Simulation summary

DFT (PBEsol) gives Sc3Al2InN6 [Cm] a hole mass (harmonic mean over directions) of 0.425 m_e and an energy of mixing from Sc5InN6 and Al5InN6 in the C2/m structure of 58.30 meV/atom. DFT (PBE) predicts that Pd2Ni3(001) [Immm] (d_slab = 13.5 Å) has a density of states within about 0.2 eV of the Fermi level of 1.734 states/eV per atom, a spin polarisation near the Fermi level of -79.68 % and a largest spin moment on one atom of 0.848 μB. DFT (PBE) predicts that ordered Hf0.5Zr0.5O2(100) [Cmmm] (d_slab = 10.3 Å) has an ionization potential of 6.92 eV. DFT (PBE) gives Sc5InN6(100) [C2/m] (d_slab = 4.8 Å) (remark: doubtful) a mean distance to the nearest neighbour of 2.215 Å and a shortest distance between two atoms of 2.170 Å. optB88-vdW gives ordered Ga0.5Al0.5P(11-20) [P3m1] (d_slab = 7.7 Å) an ionization potential of 5.74 eV. DFT (PBE) predicts that ordered Ga0.5Al0.5N(11-20) [R3m] (d_slab = 7.8 Å) has an ionization potential of 5.64 eV. DFT (PBEsol) predicts that Ta3V3AsP5 [Cm] has a density of states within about 0.4 eV of the Fermi level of 0.327 states/eV per atom. HSE06@PBE gives wurtzite MgSe(11-20) [P63mc] (d_slab = 6.3 Å) a theoretical smallest direct gap of 3.731 eV. Experimentally, bulk MgSe (zinc blende, F-43m) has a band gap of 4.05 eV (300 K). PBE+D3(BJ) predicts that InSe [Cm] has a volume of 29.3 Å³/atom. DFT (LDA) gives neutral antisite silicon on the tin sublattice (Si(Sn)) (site 3 of 3) in ordered Sn0.25Si0.75 [R3] (supercell size: 24 atoms, chemical potential limit: Si-rich) a formation energy of 0.41 eV. DFT (PBEsol) gives a (11-20) film of NiAs (about 7 Å thick) a work function of 4.99 eV. SevenNet-0 (machine-learned potential) predicts that TiCrO4(010) [Cmmm] (d_slab = 9.7 Å) has a surface energy of 0.30 J/m2. DFT (LDA) gives neutral antisite silicon on the tin sublattice (Si(Sn)) in ordered Sn0.5Si0.5O2 [I41/amd] (36-site supercell, all Δμ = 0 relative to the elemental phases) a formation energy of -0.47 eV. PBE+D3(BJ) predicts that Ga6TeSe5 [Cm] has a theoretical band gap of 0.66 eV. MACE-MPA-0 (machine-learned potential) gives PdNiSi2 [Pmn21] a lowest optical phonon at the zone centre (negative if imaginary) of 99.15 cm⁻¹. TPSS predicts that As substituting for Si (site 2 of 3) in Ir4GeSi3 [Pmc21] (16.7% As) has a density of states within about 0.4 eV of the Fermi level of 0.391 states/eV per atom. PET-OMat-S (machine-learned potential) gives W substituting for Mo in TiMoCN [P3m1] (1 in 9) a substitution energy of 0.15 eV. DFT (PBE) predicts that B1 MgTe(001) (d_slab = 14.9 Å) has a surface energy of 0.23 J/m2. PBE+D3(BJ) predicts that the (11-20) surface of Ga2Al2As3Sb [R3m] (10.2 Å film) has an electron affinity of 4.37 eV. DFT (PBE) gives the (100) surface of GeSi3 [C2/m] (6.3 Å film, hydrogen-capped) (remark: doubtful: it includes the strain energy of another functional's geometry) a surface energy relative to the bulk and H2 molecules of 0.201 J/m². PW91 gives B1 MgO(001) (d_slab = 8.4 Å) an electron affinity of 1.75 eV. In experiments on MgO (Fm-3m), the electron affinity is 1.2 eV. PBE+D3(BJ) gives Na3AgF4 [Pm-3m] (remark: doubtful: it includes the strain energy of another functional's geometry) a formation energy of -2.29 eV/atom. DFT (r2SCAN) gives IrPtO4 [Pmmm] a density of states within about 0.4 eV of the Fermi level of 0.461 states/eV per atom. DFT (PBEsol) gives LiGe(001) [I41/amd] (d_slab = 22.9 Å) a surface energy of 0.50 J/m2. DFT (LDA) predicts that neutral oxygen in an interstitial position (O(i)) in In3Sb [Pm-3m] (calculated in a cell of 32 atoms) has a largest shift of a host atom of 0.083 Å. DFT (PBEsol) gives NiAs-type NiBi(10-10) [P63/mmc] (d_slab = 3.6 Å) a work function of 4.59 eV. DFT (r2SCAN) gives wurtzite AlP(10-10) [P63mc] (d_slab = 16.7 Å) a mean distance to the nearest neighbour of 2.339 Å, a distance between the film's outermost nuclei of 14.87 Å and a shortest distance between two atoms of 2.244 Å. PET-OMAD-S (machine-learned potential) gives ordered Mg0.5Cd0.5Te(11-20) [R3m] (d_slab = 11.6 Å) a surface energy of 0.30 J/m2. PET-OMAD-S (machine-learned potential) gives lead substituting for antimony (Pb(Sb)) in Sc6FeSb2 [P-62m] (on 1 of 6 sublattice sites) a substitution energy of 1.18 eV. DFT (LDA) gives a neutral nitrogen-site vacancy (V(N)) (site 1 of 6) in InAl2N3 [Cm] (calculated in a cell of 36 atoms) a mean outward shift of the defect site's first shell of neighbours of 0.065 Å and a largest shift of a host atom of 0.602 Å. RPBE gives the (11-20) surface of Si2CGe [P3m1] (7.0 Å film) an electron affinity of 4.19 eV. WC gives neutral antisite aluminum on the antimony sublattice (Al(Sb)) (site 2 of 2) in ordered AlP0.6Sb0.4 [R3m] (40-site supercell, all Δμ = 0 relative to the elemental phases) (remark: doubtful: it includes the strain energy of another functional's geometry) a formation energy of 1.65 eV.